When orthorhombic YPd2Ge in Pnma (r²SCAN geometry, cell setting with c < b < a) is calculated with HSE06 + Boltzmann transport with a constant mean free path (remark: the same calculation in r2SCAN missed its lab check; so anisotropic that a polycrystal's value can lie far from the mean), the ordinary low-field Hall coefficient RH for B ∥ a at 295 K (negative for electrons) is -3.22 ×10⁻¹⁰ m³/C, the 295 K ordinary Hall coeff. (low field, B along b, − for electrons, + for holes) is 4.03 ×10⁻¹⁰ m³/C, the low-field ordinary RH (295 K, H ∥ c) is -12.7 ×10⁻¹⁰ m³/C and the direction-averaged initial slope dρ_H/dB of the ordinary Hall resistivity at 295 K (negative if electron-like) is -3.95 ×10⁻¹⁰ m³/C.
When orthorhombic Rh8Zn5B4 in Cmmm (r2SCAN cell and atomic positions, with b > a > c) is calculated with r2SCAN + spin-orbit coupling + Boltzmann transport with a constant relaxation time (remark: the same calculation in r2SCAN missed its lab check on Hall coefficients for a constant mean free path; so anisotropic that a polycrystal's value can lie far from the mean), the ordinary low-field Hall coefficient RH for B ∥ a at 295 K (negative for electrons) is 3.97 ×10⁻¹⁰ m³/C, the 295 K ordinary Hall coeff. (low field, B along b, − for electrons, + for holes) is 0.630 ×10⁻¹⁰ m³/C, the low-field ordinary RH (295 K, H ∥ c) is -0.308 ×10⁻¹⁰ m³/C and the direction-averaged initial slope dρ_H/dB of the ordinary Hall resistivity at 295 K (negative if electron-like) is 1.43 ×10⁻¹⁰ m³/C.
When ullmannite-type NiSbSe (relaxed using the r2SCAN functional) is calculated with LAK + Boltzmann transport with a constant mean free path (remark: the same calculation in r2SCAN missed its lab check; the mean Hall coefficient's sign depends on the scattering that is assumed), the normal Hall coefficient at 295 K (low field, negative for n-type conduction) is 3.61 ×10⁻¹⁰ m³/C.
We ran LAK + Boltzmann transport with a constant relaxation time on rhombohedral Sr2N (strontium subnitride) in R-3m (relaxed using the r2SCAN functional) (remark: the same calculation in r2SCAN missed its lab check on Hall coefficients for a constant mean free path; without dispersion, so weakly bound layers or chains may lie too far apart; so anisotropic that a polycrystal's value can lie far from the mean) and found that its ordinary low-field Hall coefficient RH for B ∥ a at 295 K (negative for electrons) is -8.77 ×10⁻¹⁰ m³/C, its low-field ordinary RH (295 K, H ∥ c) is -5.88 ×10⁻¹⁰ m³/C and its direction-averaged initial slope dρ_H/dB of the ordinary Hall resistivity at 295 K (negative if electron-like) is -7.81 ×10⁻¹⁰ m³/C.